Simulation summary

When NaSn2(PO4)3 (R-3c) is calculated with r²SCAN, the first-neighbor distance r(P–O) is 1.53 Å, the first-neighbor distance r(Sn–O) is 2.01 Å and the first-neighbor distance r(Na–O) is 2.45 Å.
We ran r2SCAN+U on C1 Ni1 O3 (Pnma, #62) and found that its first-neighbor distance r(C–O) is 1.28 Å and its first-neighbor distance r(Ni–O) is 2.05 Å.